1. M-type LuTaO4 (C2/c, no. 15), Cr_Lu defect, sublattice concentration 1/4: HSE06 substitutional energy 5.3 eV
2. Y2RuAgC (P4/mmm, no. 123), Ta_Y defect, sublattice concentration 1/12: PBEsol substitutional energy 1.5 eV
3. Mg2HfZrN4 (P2/m), Bi substituting for Zr, 1 in 4: HSE06 substitutional energy 8.2 eV
4. scheelite-type CaMoO4 (I4_1/a, no. 88), Ni_Mo defect, sublattice concentration 1/4: TM (remark: doubtful: it includes the strain energy of another functional's geometry) substitutional energy 9.8 eV
5. VRh3 (Pm-3m), Ti substituting for V, 1 in 8: N12 (remark: doubtful: it includes the strain energy of another functional's geometry) substitutional energy -1.1 eV
6. MgHg5SeTe5 (P1), Sb substituting for Te (site 2 of 5), 1 in 15: HSE06 (remark: doubtful: it includes the strain energy of another functional's geometry) substitutional energy 1.3 eV
7. Ti3Ir2Sn3 (P-62m, no. 189), Sc_Ti defect, sublattice concentration 1/9: r2SCAN-L (remark: doubtful: it includes the strain energy of another functional's geometry) substitutional energy -0.5 eV
8. Bi2O2Se (I4/mmm, no. 139), Cd_Bi defect, sublattice concentration 1/10: PBEsol+D3 (remark: doubtful: it includes the strain energy of another functional's geometry) substitutional energy 1.1 eV
9. antiferrodistortive SrTiO3, Pb_Ti defect, sublattice concentration 1/8: r2SCAN substitutional energy 8.4 eV
10. PdTeI (P4_2/mmc, no. 131), S_Te defect, sublattice concentration 1/8: HSE06 (remark: doubtful: the cells may differ in a second way, such as a distortion that only some of them made, so their differences needn't come from the stated change) substitutional energy 0.3 eV
11. HfZrCN (P3m1, no. 156), Ta_Hf defect (next to 6 C), sublattice concentration 1/8: r2SCAN+SOC (remark: doubtful: it includes the strain energy of another functional's geometry) substitutional energy 0.3 eV
12. La3CrAlS7 (P6_3, no. 173), As_S defect (site 1 of 3), sublattice concentration 1/14: MACE-MPA-0 (machine-learned potential) substitutional energy 2.2 eV
13. beta-HfMo2O8 (C2/c), Zr substituting for Hf, 1 in 4: LDA (remark: doubtful: it includes the strain energy of another functional's geometry) substitutional energy 0.3 eV
14. Th3P4-type Hf3N4, Ba_Hf defect, sublattice concentration 1/12: PBEsol substitutional energy 6.3 eV
15. hexagonal Ga2S3, Cd_Ga defect (site 2 of 2), sublattice concentration 1/12: HSE06 substitutional energy 1.3 eV
16. CdI2-type SiS2, Br_S defect, sublattice concentration 1/36: rVV10 substitutional energy 0.4 eV
17. CuHg2GaSe4 (I-42m, no. 121), Sb_Hg defect, sublattice concentration 1/8: PBEsol substitutional energy 1.5 eV
18. Ca3SiO (Imma), Bi substituting for Si, 1 in 8: AM05 (remark: doubtful: it includes the strain energy of another functional's geometry) substitutional energy -0.8 eV
19. Zr5Te6 (P-3m1, no. 164), Ru_Zr defect (site 1 of 4), sublattice concentration 1/15: HSE06 (remark: doubtful: it includes the strain energy of another functional's geometry) substitutional energy 3.4 eV
20. fcc Rh, Ru_Rh defect, sublattice concentration 1/27: vdW-DF-C09 (remark: doubtful: it includes the strain energy of another functional's geometry) substitutional energy 0.0 eV
21. Ti6Pt7Al16 (Fm-3m, no. 225), Ag_Pt defect (site 1 of 2), sublattice concentration 1/7: optB86b-vdW (remark: doubtful: it includes the strain energy of another functional's geometry) substitutional energy 3.0 eV
22. Nb4InC2P (P-6m2, no. 187), As_P defect, sublattice concentration 1/4: r2SCAN+D3(BJ) substitutional energy 0.7 eV
23. Ga7PAs5Sb (P1, no. 1), Pb_Ga defect (site 3 of 7), sublattice concentration 1/14: AM05 (remark: doubtful: it includes the strain energy of another functional's geometry) substitutional energy 1.5 eV
24. Cu2CdGeS3Te (Cm, no. 8), Cl_S defect (site 1 of 2), sublattice concentration 1/12: PBEsol substitutional energy 0.3 eV